| Formula | Space group | Functional | Length of lattice vector a [Å] | c lattice constant [Å] | Density [g/cm³] | avg. NN distance r_NN [Å] | Minimum first-shell distance around Sn [Å] | Maximum first-shell bond length around tin [Å] |
|---|---|---|---|---|---|---|---|---|
| CoNiSnSi | P4mm | LDA | 3.206 | 5.137 | 8.317 | 2.332 | 2.511 | 3.206 |